DFT-r2SCAN gives Sc3Au4Zn2 (Amm2) a plasma energy of 3.40 eV, a root-mean-square Fermi velocity of 3.41 ×10⁵ m/s, a ρ_0 × λ of 16.6 ×10⁻¹⁶ Ω m², a ħω_p,min of 2.67 eV, a largest principal value of ω_p of 4.10 eV and a ρ_0λ along the best axis of 10.6 ×10⁻¹⁶ Ω m². r2SCAN+rVV10 gives C8H16O5Sn (C2/c, no. 15) a hydrostatic pressure coefficient of the energy gap of -105 meV/GPa, a theoretical hydrostatic deformation potential of the gap (dE_g/dlnV) of 1.89 eV, a theoretical derivative of the smallest direct gap with respect to ln V of 1.71 eV and a bulk modulus B of 18.0 GPa. DFT-r2SCAN predicts that CaMgPd5P2 (P4/mmm, no. 123) has a density of states at the Fermi energy of 0.23 per eV per atom. DFT-r2SCAN gives Na4NiU3N8 (C2/m, no. 12) an electron m* at 3° relative to the a axis of 3.1 m₀, a conduction-band effective mass along b of 5.3 m₀ and an electron effective mass in a direction tilted 3 degrees from the perpendicular to the ab plane of 19 m₀.